Computed values

Within r2SCAN shifted to the HSE06 gap, tetragonal AgYF<sub>4</sub> (I4<sub>1</sub>md) is found to have a refractive index perpendicular to the c axis at 589 nm of 1.51 and a refractive index along the c axis at 589 nm of 1.54.

monoclinic UO<sub>8</sub>P<sub>2</sub> (C2/m) was studied in r2SCAN+rVV10 shifted to the HSE06 gap, where its refractive index at 589 nm nearly normal to the ab plane equals 1.82, its refractive index for 589 nm light polarised at an angle of 3° to the a-axis equals 1.92 and its refractive index along the b axis at 589 nm equals 1.97.

tetragonal SnPtMnO<sub>6</sub> (P4<sub>2</sub>nm) was studied in r2SCAN+U shifted to the HSE06 gap, where its refractive index perpendicular to the c axis at 589 nm equals 2.74 and its refractive index along the c axis at 589 nm equals 2.89.

triclinic C<sub>8</sub>H<sub>12</sub>Br<sub>2</sub>O (P-1) was studied in r2SCAN+rVV10 shifted to the HSE06 gap, where its refractive index for 589 nm light polarised at an angle of 13° to the a-axis equals 1.66, its n (λ = 589 nm, E at 42° to b) equals 1.74 and its principal index of refraction at λ = 589 nm with vibration direction 18° from c equals 1.80.

NpOBr (R-3m) was studied in r2SCAN+rVV10 shifted to the HSE06 gap, where its refractive index perpendicular to the c axis at 589 nm equals 2.53 and its refractive index along the c axis at 589 nm equals 2.26.

Within r2SCAN+rVV10 shifted to the HSE06 gap, monoclinic C<sub>11</sub>H<sub>13</sub>BrO<sub>3</sub> (C2) is found to have a refractive index for 589 nm light polarised at an angle of 43° to the a-axis of 1.58, a refractive index along the b axis at 589 nm of 1.73 and a principal index of refraction at λ = 589 nm with vibration direction 10° from c of 1.86.

Within r2SCAN+U shifted to the HSE06 gap, orthorhombic MnZnO<sub>3</sub> (Pnma) is found to have a refractive index for 589 nm light polarised parallel to the a-axis of 2.31, a refractive index along the b axis at 589 nm of 2.47 and a refractive index along the c axis at 589 nm of 2.52.

orthorhombic NpLiCsS<sub>3</sub> (Cmcm) was studied in r2SCAN+rVV10 shifted to the HSE06 gap, where its refractive index for 589 nm light polarised parallel to the a-axis equals 2.35, its refractive index along the b axis at 589 nm equals 2.12 and its refractive index along the c axis at 589 nm equals 2.34.